First-principles data

PtAgAu2 [P4/mmm, #123] by r2SCAN => platinum electric field gradient (Vzz) -4.16 ×10²¹ V/m², asymmetry parameter of the electric field gradient at Pt 0.00, gold electric field gradient (Vzz) 9.09 ×10²¹ V/m², asymmetry parameter of the electric field gradient at Au 0.91
Ba6Pd2Cu [C2/m, #12] by r2SCAN+rVV10 => palladium electric field gradient (Vzz) -1.56 ×10²¹ V/m², asymmetry parameter of the electric field gradient at Pd 0.08, Pd NQCC (absolute value) 25.0 MHz, highest-frequency Pd NQR line 7.48 MHz, copper electric field gradient (Vzz) -0.75 ×10²¹ V/m², asymmetry parameter of the electric field gradient at Cu 0.64
Fe5Ir [P4/mmm] by r2SCAN => iridium electric field gradient (Vzz) -0.68 ×10²¹ V/m², asymmetry parameter of the electric field gradient at Ir 0.00, Ir NQCC (absolute value) 13.4 MHz, highest-frequency Ir NQR line 6.69 MHz
Ti2Ir2Sn [P4/mbm, #127] by r2SCAN => iridium electric field gradient (Vzz) -10.8 ×10²¹ V/m², asymmetry parameter of the electric field gradient at Ir 0.65
U2Os2Zn [Immm, #71] by r2SCAN => osmium electric field gradient (Vzz) 45.2 ×10²¹ V/m², asymmetry parameter of the electric field gradient at Os 0.33, Os NQCC (absolute value) 940 MHz, highest-frequency Os NQR line 478 MHz
HgBeS2 [Pmn21, #31] by r2SCAN => mercury electric field gradient (Vzz) -11.2 ×10²¹ V/m², asymmetry parameter of the electric field gradient at Hg 0.72, Hg NQCC (absolute value) 105 MHz, highest-frequency Hg NQR line 56.8 MHz
Er2Au [Pnma, #62] by r2SCAN => gold electric field gradient (Vzz) -18.0 ×10²¹ V/m², asymmetry parameter of the electric field gradient at Au 0.91, Au NQCC (absolute value) 238 MHz, highest-frequency Au NQR line 135 MHz
RbCoOsP2 [I-4m2, #119] by r2SCAN => osmium electric field gradient (Vzz) 18.3 ×10²¹ V/m², asymmetry parameter of the electric field gradient at Os 0.00, Os NQCC (absolute value) 381 MHz, highest-frequency Os NQR line 191 MHz